Simulation summary

Formula & System & Method & Remark & Result \\
\hline
aqueous SiH(OH)2-GeH3 + HF reaction (Si–Ge cleavage, SiGe cluster model) & 3 added explicit waters, c(etchant) = 1 mol/L, along the associative path & ωB97M-V/SMD//B3LYP-D4 & this method missed its lab check; ωB97M-V's barriers for Ge and SiGe are far above those from measured etch rates & Gibbs free energy of activation ΔG‡ at 25 °C for the greatest climb from the reactants or any previously reached minimum 53.5 kJ/mol; log10 of the per-bond transition state theory rate in s⁻¹ at 25 °C in 1 M etchant 3.4; log_10 of the second-order transition-state theory rate constant per bond in M⁻¹ s⁻¹ (25 °C, dilute limit) 3.4 \\
hydroxylated m-HfO2(-111) with terminal and bridging OH coverages of 2.3 and 2.3 nm⁻² & Hf atom (in HfI3; bonded to 3 I, and to 3 O of the surface) of reacted HfI4 (split into HfI3 (on Hf and O) and I (on Hf)), surface coverage 0.76 nm⁻² & r2SCAN+rVV10 & other products may be lower & distance from Hf to its nearest bonded I neighbour 2.73 Å; distance from Hf to its farthest bonded I neighbor 2.92 Å; shortest Hf(adsorbate)–O(surface) bond length 1.98 Å; longest adsorbate–surface Hf–O bond 2.24 Å; height h above the top non-H atom of the adsorbate-free slab 0.7 Å \\